Computed values

monoclinic ZrO$_{2}$, interstitial oxygen, charge -1, spin 1/2, about C1 symmetry, nucleus: Zr with 7 O at 2.06 to 2.29 Å, 3.19 Å from the atom with the most spin
functional: DD-PBE0 on HSE06 geometries
remark: this charge is never the stable one; the isotropic part lacks core polarization
anisotropic component (A∥ − A$_{iso}$)/2 of the ⁹¹Zr hyperfine tensor: 0.22 MHz